GGA-PBE run on hexagonal Laves phase TaCr2 finished: density of states within about 0.4 eV of the Fermi level = 0.977 states/eV per atom
GGA-PBE run on sodium vanadium oxide Na3VO4 (I-42m) finished: mean electron mass = 2.33 m_e
GGA-PBEsol run on Ni2Cu2N (P4/mmm), +0.8% uniaxial strain along [110] finished: calculated band gap = 0.00 eV
GGA-PBEsol run on zirconium niobium oxide Zr3NbO8 (Amm2) finished: energy of formation = -3.26 eV/atom
GGA-PBE run on Sr3Zr2SnO9 (P4/mmm) finished: mean electron mass = 0.42 m_e
SevenNet-l3i5+D3(BJ) (machine-learned potential) run on ZrNBr, sheet, -2% biaxial strain in its plane finished: lowest optical phonon at the zone centre (negative if imaginary) = 30.81 cm⁻¹
GGA-PBEsol run on TlAlPAs (Pmm2) finished: density = 5.657 g/cm³, mean distance to the nearest neighbour = 2.465 Å, lattice constant a = 4.099 Å, lattice constant b = 4.135 Å, lattice constant c = 5.841 Å, mean distance from the Tl site to its 4 nearest neighbours = 2.623 Å
vdW-DF-C09 run on palladium platinum nickel silicide Pd3Pt2NiSi3 (Pm) finished: volume = 13.7 Å³/atom
GGA-PBEsol run on M'-type YTaO4, under biaxial strain of +1.2% in the (001) plane finished: mean electron mass = 1.66 m_e
LDA run on copper cobalt aluminum oxide CuCo2AlO4 (C2/m), P = 12 GPa finished: volume = 9.1 Å³/atom
PBE+U run on cadmium manganese titanium oxide CdMnTi2O6 (R3) finished: net moment = 0.50 μB/atom
r²SCAN run on Sr3Ni2Ge4O14 (C2) finished: net moment = 0.09 μB/atom
EAM (force field) run on intermetallic Co3Au5 (P4mm) finished: lowest optical phonon at the zone centre (negative if imaginary) = 40.69 cm⁻¹
revPBE run on Co3RuSiGe (Pm) finished: density of states within about 0.4 eV of the Fermi level = 1.043 states/eV per atom, spin polarisation near the Fermi level = -13.00 %, largest spin moment on one atom = 0.779 μB
GGA-PBEsol run on intermetallic RuCoAl2 (I4mm) finished: density = 7.228 g/cm³, mean distance to the nearest neighbour = 2.493 Å, lattice constant a = 5.815 Å, lattice constant c = 11.63 Å
PET-MAD-S 1.6 (machine-learned potential) run on ScVSiGe (Pmc2_1), under biaxial strain of -2.4% in the (100) plane finished: energy relative to the unstrained cell = 13.36 meV/atom, mean in-plane stress, positive in tension = -5.818 GPa